With DFT (LDA), we obtain for ZnSiN₂ (space group R3m, rhombohedral) ((0001) plane strained biaxially by -2.4%) a softest optical mode frequency at q = 0 (negative if unstable) of 156.6 cm-1. As measured, unstrained TiO2 (anatase, I41/amd) has a refractive index of 2.5 (rounded value). As measured, unstrained TiO2 (rutile, P42/mnm) has an electronic permittivity of 7.37 (weighted mean over directions). Calculations on TiO₂ (space group P6₂22, hexagonal) (under biaxial strain of +2% in the (10-10) plane, other dimensions fixed) with DFT-PBE yield a softest optical mode frequency at q = 0 (negative if unstable) of 81.85 cm-1, a mean electronic dielectric constant ε∞ of 3.685 and an orientationally averaged refractive index in the long-wavelength limit of 1.920. Calculations on ordered Ga₀.₆₂₅Al₀.₃₇₅P₀.₃₇₅As₀.₆₂₅ (space group P3m1, trigonal) with PET-OMAD-S (machine-learned potential) yield a softest optical mode frequency at q = 0 (negative if unstable) of 29.98 cm-1. Calculations on C16 FeZr₂ (uniaxial strain ε = +1.5% along [100]) with DFT-PBEsol yield a softest optical mode frequency at q = 0 (negative if unstable) of 73.19 cm-1. With DFT-PBE, we obtain for ordered InSb₀.₅As₀.₅ (space group P-4m2, tetragonal) (uniaxial strain ε = -1.5% along [001]) (remark: doubtful: the k-mesh, or the interpolation on it, may be too coarse) a softest optical mode frequency at q = 0 (negative if unstable) of 34.85 cm-1. With DFT-PBE, we obtain for Li2PbO2 (space group C2/c) a softest optical mode frequency at q = 0 (negative if unstable) of -234.9 cm-1, a mean electronic dielectric constant ε∞ of 4.827 and an orientationally averaged refractive index in the long-wavelength limit of 2.197. With GFN1-xTB (tight binding), we obtain for SiGe (space group Pmma) a softest optical mode frequency at q = 0 (negative if unstable) of 82.16 cm-1. With DFT-PBE, we obtain for AgAlTe2 (space group P-3m1) a softest optical mode frequency at q = 0 (negative if unstable) of 43.63 cm-1. Calculations on ordered WGe₀.₅Si₁.₅ (space group Cmmm, orthorhombic) (uniaxial strain ε = -1% along [100]) with SevenNet-0 (machine-learned potential) yield a softest optical mode frequency at q = 0 (negative if unstable) of 70.01 cm-1. With SevenNet-0 (machine-learned potential), we obtain for Ba2TiRuO6 (space group Pmm2) a softest optical mode frequency at q = 0 (negative if unstable) of -95.72 cm-1. Calculations on ordered Hg₀.₅Mg₀.₅Se₀.₅Te₀.₅ (space group R3m, rhombohedral) with DFT-PBE yield a softest optical mode frequency at q = 0 (negative if unstable) of 32.35 cm-1. Calculations on LaYSi₂O₇ (space group C2, monoclinic) with MACE-MPA-0 (machine-learned potential) yield a softest optical mode frequency at q = 0 (negative if unstable) of 69.75 cm-1. Calculations on hexagonal NbB₂ with DFT (r2SCAN) yield a softest optical mode frequency at q = 0 (negative if unstable) of 415.7 cm-1. Calculations on chalcopyrite AgInSe2 (space group I-42d) (-2% biaxial strain in the (001) plane) with DFT (LDA) yield a softest optical mode frequency at q = 0 (negative if unstable) of 26.73 cm-1. With MACE-MPA-0 (machine-learned potential), we obtain for Cd₂CaPSb (space group P3m1, trigonal) a softest optical mode frequency at q = 0 (negative if unstable) of 60.26 cm-1. With MACE-MPA-0+D3(BJ) (machine-learned potential), we obtain for Al8Te3Se3S2 (space group P3m1) a softest optical mode frequency at q = 0 (negative if unstable) of 13.22 cm-1.